Computed values

r2SCAN predicts that NiAu₂Zn₂ in C2/m has a shortest nearest-neighbor distance of 2.498 Å.
r2SCAN predicts that Ti₂W₂C₃ in C2/m has a shortest nearest-neighbor distance of 2.096 Å.
r2SCAN gives Au2CuSn3 in C2/m a shortest nearest-neighbor distance of 2.609 Å.
HSE06 gives BaMnAs₂O₈ in C2/m (remark: not the ground state) a shortest nearest-neighbor distance of 1.656 Å.
HSE06 predicts that SrCF in C2/m has a shortest nearest-neighbor distance of 1.246 Å.
PBEsol predicts that Fe₃PdNi₆ in P2₁/m has a shortest nearest-neighbor distance of 2.399 Å.
r2SCAN gives Co₃Pt₄Ni₂ in C2/m a shortest nearest-neighbor distance of 2.541 Å.
r2SCAN gives TaNbN in P2₁/m a shortest nearest-neighbor distance of 2.146 Å.
HSE06 predicts that Rb₃LuF₆ in C2/m has a shortest nearest-neighbor distance of 2.142 Å.
HSE06 gives ordered PbS₀.₂₅Se₀.₇₅ in P2₁/m a shortest nearest-neighbor distance of 3.004 Å.
HSE06 gives MgCdHgTe₃ in Cm a shortest nearest-neighbor distance of 2.798 Å.
r2SCAN gives Ba5Mg in C2/m a shortest nearest-neighbor distance of 3.694 Å.
PBEsol gives gadolinium pyrosilicate (Gd₂Si₂O₇) in P2₁/c a shortest nearest-neighbor distance of 1.631 Å.
r2SCAN gives AuNi3Sn3 in Cm a shortest nearest-neighbor distance of 2.534 Å.
PBEsol gives ordered Ga₀.₅Al₀.₅Cl₂ in P2₁/c a shortest nearest-neighbor distance of 2.154 Å.
r2SCAN predicts that Y₄CuIn in P2₁/m has a shortest nearest-neighbor distance of 2.711 Å.
r2SCAN predicts that MgCoGa₂ in P2₁/c has a shortest nearest-neighbor distance of 2.366 Å.
r2SCAN gives SrPt₂As₂ in P2₁/c a shortest nearest-neighbor distance of 2.488 Å.
r2SCAN predicts that a (001) slab of sodium hydride (NaH) in Fm3̄m (d_slab = 7.2 Å) (remark: doubtful) has a shortest nearest-neighbor distance of 2.375 Å.
HSE06 predicts that cesium tetrafluoroantimonate(III) (CsSbF₄) in C2 has a shortest nearest-neighbor distance of 1.936 Å.
r2SCAN gives AuAgCuIn₃ in C2/m a shortest nearest-neighbor distance of 2.638 Å.
HSE06 predicts that FeSeS in P2₁/c has a shortest nearest-neighbor distance of 2.267 Å.
r2SCAN gives Zr₂Mo₃Si₄ in P2₁/c a shortest nearest-neighbor distance of 2.464 Å.
r2SCAN predicts that Zr2Ni7 in C2/m has a shortest nearest-neighbor distance of 2.325 Å.